Calculations on diffusion of interstitial Nb in tantalum diboride (TaB₂) in P6/mmm with PBEsol on r²SCAN geometries (remark: not checked against measurements) yield a migration barrier within the (001) plane of 1.16 eV, an upper bound on the barrier to 3D long-range migration, E_m of 1.98 eV, a solution energy at the highest saddle point, relative to bulk Nb of 12.66 eV, an energy cost of the true interstitial over the most stable form, where it replaces a host atom on its site of 0.08 eV and a diffusion barrier between interstitial sites, excluding paths that rest on a host atom's site of 1.90 eV. With DD-PBE0 on HSE06 geometries, we obtain for a substitutional Li impurity at the Ga site (Li(Ga)) in monoclinic gallia (charge +1, spin 3/2, on the Ga site with 4 O at a mean 1.84 Å, about Cs symmetry, nucleus: Ga with 6 O at 1.93 to 2.06 Å, 2.03 Å from the atom with the most spin, mean of 2 alike) (remark: the ground state is unsure) a ⁶⁹Ga quadrupolar coupling constant C_Q of 13.6 MHz and a ∫(ρ↑ − ρ↓) dV over the atom's Voronoi cell of -0.007 electrons.